Compound	Space group	Case	Method	Result
ScMnPd6	P4/mmm, no. 123	-	r²SCAN	largest spin moment within a sphere 4.20 μB
K3CmF8	I4/mmm, no. 139	-	r²SCAN	electron density of states mass 8.3 m_e; effective density of conduction states at 300 K 6e+20 per cm³; distance to the next conduction band of its spin 0.74 eV; distance to the conduction bottom of the other spin 2.52 eV; hole mass 11 m_e; hole density of states mass 8.3 m_e
La2IrCuC	P4/mmm	-	r²SCAN	bulk modulus 102 GPa
Na3N	Pnma, no. 62	-	r²SCAN	states at the Fermi level 0.035 per eV per atom
Cd2PdNpO6	C2/m, no. 12	237Np Mössbauer spectrum	r²SCAN	isomer shift against NpAl2 (Np) -57 mm/s
Y2InBi	Cmcm, no. 63	-	r²SCAN+rVV10	electrons per atom (filled shells, Y 4d) 1.9; band centre from the Fermi level (filled shells, Y 4d) -2.02 eV; electrons per atom (filled shells, In 5s) 1.1; band centre from the Fermi level (filled shells, In 5s) -5.67 eV; electrons per atom (filled shells, In 5p) 2.5; band centre from the Fermi level (filled shells, In 5p) -1.86 eV
Rb3Nd2SmO6	C2/m, no. 12	-	r²SCAN	electrons per atom (filled shells, Rb 4p) 5.9; band centre from the valence band top (filled shells, Rb 4p) -9.90 eV; electrons per atom (filled shells, Nd 5d) 1.3; band centre from the valence band top (filled shells, Nd 5d) -1.43 eV; electrons per atom (filled shells, Sm 5d) 1.3; band centre from the valence band top (filled shells, Sm 5d) -1.42 eV
Ba2PtGa5	Cmcm, no. 63	-	r²SCAN	permittivity at 633 nm (ε1) -0.85; permittivity at 633 nm (ε2) 18